HSE06-D3//r2SCAN+rVV10 gives 1,2,4-triazole adsorbed on amorphous HfO2 with 6.7 OH per nm² (coverage 0.84 per nm², intact) (remark: not checked against measurements; one small patch, and a learned potential made the glass) an adsorption energy (negative if bound) of -1.51 eV.